{"compound": "Zr2TiAl3", "space_group": "P63/mmc", "method": "GGA-PBEsol", "density of electronic states g(E) within roughly 0.4 eV on either side of the Fermi level [states/eV per atom]": 0.945}
{"compound": "PdAu5In2", "space_group": "Pbam, no. 55", "method": "r²SCAN", "density of electronic states g(E) within roughly 0.4 eV on either side of the Fermi level [states/eV per atom]": 0.336}
{"compound": "Nb3CN2", "space_group": "P-6m2, no. 187", "system": "v_C^0 center, 48 atoms per supercell", "method": "HISS", "density of electronic states g(E) within roughly 0.4 eV on either side of the Fermi level [states/eV per atom]": 0.291}
{"compound": "Cr2Rh9Co", "space_group": "P4/mmm, no. 123", "method": "GGA-PBEsol", "density of electronic states g(E) within roughly 0.4 eV on either side of the Fermi level [states/eV per atom]": 1.164, "degree of spin polarisation around EF [%]": 8.27, "largest on-site spin moment [μ_B]": 1.550}
{"compound": "Ag3SbTe4", "space_group": "C2/m, no. 12", "method": "GGA-PBEsol", "density of electronic states g(E) within roughly 0.4 eV on either side of the Fermi level [states/eV per atom]": 0.434}
{"compound": "HfTiInAl", "space_group": "I4/mmm, no. 139", "method": "vdW-DF2", "density of electronic states g(E) within roughly 0.4 eV on either side of the Fermi level [states/eV per atom]": 0.796, "isotropic shear modulus μ (Hill approximation) [GPa]": 45.31, "aggregate Young's modulus Y (VRH) [GPa]": 116.5, "Γ-point frequency of the computational cell's topmost phonon branch [cm^-1]": 304.6, "mixing energy relative to Ti2InAl and Hf2InAl in the P4/mmm structure [meV per atom]": 3.382, "VRH Poisson's ratio": 0.285}
{"compound": "SrHfB2C2", "space_group": "P-3m1, no. 164", "method": "r²SCAN", "density of electronic states g(E) within roughly 0.4 eV on either side of the Fermi level [states/eV per atom]": 0.176}
{"compound": "Ba3Ir4Ge4", "space_group": "I-42m, no. 121", "method": "rMS-RPBEl", "density of electronic states g(E) within roughly 0.4 eV on either side of the Fermi level [states/eV per atom]": 0.529}
{"compound": "Ba2Pt3PdGe4", "space_group": "P-4m2, no. 115", "system": "v_Pt^0 center (4-fold site), 30 atoms per supercell", "method": "revTPSS", "density of electronic states g(E) within roughly 0.4 eV on either side of the Fermi level [states/eV per atom]": 0.551}
{"compound": "SrScSb", "space_group": "P4/nmm, no. 129", "system": "Hf_Sc center, sublattice concentration 1/8", "method": "r²SCAN", "density of electronic states g(E) within roughly 0.4 eV on either side of the Fermi level [states/eV per atom]": 0.928}
{"compound": "ScZn2", "space_group": "P-62m, no. 189", "method": "HISS", "density of electronic states g(E) within roughly 0.4 eV on either side of the Fermi level [states/eV per atom]": 0.346}
{"compound": "Rh2NiIn3", "space_group": "P-3m1, no. 164", "method": "HSE12s", "density of electronic states g(E) within roughly 0.4 eV on either side of the Fermi level [states/eV per atom]": 0.392}
{"compound": "SrHfP2", "space_group": "R3m, no. 160", "method": "LDA", "density of electronic states g(E) within roughly 0.4 eV on either side of the Fermi level [states/eV per atom]": 0.203}
{"compound": "MgV6P4", "space_group": "P-6m2, no. 187", "system": "Sb_P center (6-fold site), sublattice concentration 1/12", "method": "BEEF-vdW", "density of electronic states g(E) within roughly 0.4 eV on either side of the Fermi level [states/eV per atom]": 0.843}
{"compound": "Mg2Fe3Sn", "space_group": "R-3m, no. 166", "system": "Pb_Mg center, sublattice concentration 1/8", "method": "GGA-PBEsol", "density of electronic states g(E) within roughly 0.4 eV on either side of the Fermi level [states/eV per atom]": 0.847, "degree of spin polarisation around EF [%]": -47.96, "largest on-site spin moment [μ_B]": 2.125}
{"compound": "BaMg4Ge3", "space_group": "P4/mmm, no. 123", "method": "LDA", "density of electronic states g(E) within roughly 0.4 eV on either side of the Fermi level [states/eV per atom]": 0.191}